* ZB GaAs, nearest-neighbor Ga_As–V_As pair: DFT-r2SCAN (remark: Ga_As–v_As can rearrange into a lower defect) ΔE relative to the closest pair (lowest found, q = +1, d = 5.67 Å) 0.62 eV
* m-ZrO2, nearest-neighbor F_O–Nb_Zr pair: DFT-r2SCAN ΔE relative to the closest pair (lowest found, q = +2, d = 4.91 Å) -0.18 eV, ΔE relative to the closest pair (lowest found, q = +2, d = 5.02 Å) -0.18 eV
* monoclinic HfO2 in P21/c, nearest-neighbor Lu_Hf–Ta_Hf pair: DFT-r2SCAN ΔE relative to the closest pair (lowest found, q = 0, d = 4.54 Å) 0.14 eV
* 2H-AlN, nearest-neighbor C_N–Mg_Al pair: DFT-r2SCAN ΔE relative to the closest pair (lowest found, q = -2, d = 3.08 Å) -0.57 eV, ΔE relative to the closest pair (lowest found, q = -2, d = 3.64 Å) -0.55 eV, ΔE relative to the closest pair (lowest found, q = -2, d = 4.37 Å) -0.54 eV
* wurtzite GaN in P63mc, F on N's site next to Mg on Ga's site: DFT-r2SCAN ΔE relative to the closest pair (lowest found, q = +1, d = 3.23 Å) 0.54 eV, ΔE relative to the closest pair (lowest found, q = +1, d = 3.73 Å) 0.69 eV, ΔE relative to the closest pair (lowest found, q = +1, d = 3.74 Å) 0.70 eV, ΔE relative to the closest pair (lowest found, q = +1, d = 4.54 Å) 0.74 eV